First-principles data

- Hg3SeTe2 [I-4m2], at 6 GPa: DFT (PBEsol) (V − V_0)/V_0 -9.744 %
- platinum disulfide [R-3m, No. 166], P = 8 GPa: HSE06+D3 (V − V_0)/V_0 -12.83 %
- BSe [R-3m], at 2 GPa: HSE06+D3 (V − V_0)/V_0 -6.149 %
- ordered PbS0.4Se0.2Te0.4 [I4mm, No. 107], P = 6 GPa: hybrid DFT (HSE06) (V − V_0)/V_0 -11.61 %
- Al1 Fe1 Ga1 [I4mm, No. 107], P = 2 GPa: hybrid DFT (HSE06) (V − V_0)/V_0 -1.176 %
- O12 Sc6 W1 [R-3, No. 148], P = 1.5 GPa: DFT (r2SCAN) (V − V_0)/V_0 -0.810 %
- tetragonal Nb5Ge3, P = 15 GPa: DFT (r2SCAN) (V − V_0)/V_0 -6.530 %
- Ge1 O4 W1 [P4/mmm, No. 123], P = 6 GPa: DFT (r2SCAN) (V − V_0)/V_0 -2.376 %
- Ge1 Sb4 Se7 [P-3m1, No. 164], P = 8 GPa: r2SCAN+rVV10 (V − V_0)/V_0 -12.29 %
- ordered In0.75Ga0.25Te0.5S0.5 [F222, No. 22], P = 6 GPa: DFT (r2SCAN) (remark: doubtful: the k-mesh, or the interpolation on it, may be too coarse) (V − V_0)/V_0 -16.70 %
- ordered SrHf0.5Ti0.5O3 [P4/mmm, No. 123], P = 5 GPa: hybrid DFT (HSE06) (V − V_0)/V_0 -2.554 %
- Cd1 Mg1 O7 Zn5 [R3m, No. 160], P = 2.5 GPa: DFT (r2SCAN) (V − V_0)/V_0 -1.740 %